Calculated properties

Calculations on Ni3CdBiS2 (space group R-3m) with DFT (r2SCAN) yield a crystal density of 7.97 g/cc, an atomisation energy per atom of 3.67 eV atom⁻¹ and a DOS at the Fermi level of 0.351 per eV per atom.
Calculations on Nb₃Te₂ (space group I4/mmm) with vdW-DF-cx yield a mean atomic volume of 22.0 Å³/atom.
Calculations on AcZn₃N₃ (space group R3̄) with a calculation of effective masses (r2SCAN on HSE06's structure, without spin-orbit coupling) yield a direction-averaged hole mass of 1.42 m₀, a m*_DOS,e of 0.18 m₀, a lightest principal electron mass of 0.18 m₀, a m*_e along the heaviest axis of 0.19 m₀, an interband spacing to the next-higher band at the electron band edge of 2.19 eV and a hole density-of-states effective mass of 5.12 m₀.
Calculations on Zr₂Zn (space group I4/mmm) with DFT (r2SCAN) yield a resistivity ρ at 300 K of 52.2 micro-ohm cm.
Calculations on cubic elpasolite Cs₂KInCl₆ with rev-vdW-DF2 yield a formation energy per atom of -1.87 eV atom⁻¹.
With PET-MAD, harmonic, on a structure that the potential relaxed and DFT didn't, we obtain for stannous sulfide (space group P2₁/m) a MLIP-predicted lowest ω_opt(Γ) (< 0 if imaginary) of 49 1/cm, a MLIP highest zone-center phonon frequency without the non-analytical correction of 243 1/cm, a lowest vibrational wavenumber among modes that double the unit cell (machine-learned force field, negative when imaginary) of 34 1/cm, a MLIP minimum phonon frequency ω_min (negative if imaginary, otherwise 0) of 0 1/cm, a highest phonon frequency from a machine-learned interatomic potential of 288 1/cm and a first moment of the normalised phonon DOS from a machine-learned potential of 141 1/cm.
Calculations on Nb₄W₅Sn (space group R3̄m) (without spin polarization) with DFT (r2SCAN) yield a formation energy per atom of 0.01 eV atom⁻¹.
With PBEsol, fully quasi-harmonic, we obtain for ZrP (space group Fm-3m) a mean linear thermal expansion coefficient at 300 K (full QHA, PBEsol) of 8.9 10⁻⁶/K.